DFT results

[r²SCAN+rVV10] uncovered monoclinic ZrO2 (-111), ligand transfer O* + BBr3 → O-BBr2* + Br*, which hands Br to a top Zr atom (originally bonded to 6 O), simulation cell with a 1.33 nm² cross-section parallel to the surface (remark: the saddle covers only a later part of the step): Bader charge of the reacting Zr atom at the transition state = 2.66 e, Bader charge of the reacting O atom at the transition state = -1.55 e, Bader charge of the reacting B atom at the transition state = 1.90 e, Bader charge of the reacting Br atom at the transition state = -0.61 e
[r²SCAN+rVV10] amorphous Ta2O5 with 4.7 OH/nm², reaction O-Zr(NEtMe)3* + H2O → O-Zr(NEtMe)2(OH)* + HNEtMe (co-reactant's ligand exchange; following O-H* + Zr(NEtMe)4 → O-Zr(NEtMe)3* + HNEtMe; the grafted Zr is bonded to one O and one OH of the surface), cell cross-section 1.27 nm² parallel to the surface (remark: one patch of a glass that a learned potential made; other bonds change too; the saddle covers only a later part of the step): Bader charge of the reacting Zr atom at the transition state = 2.49 e, Bader charge of the reacting N atom at the transition state = -1.14 e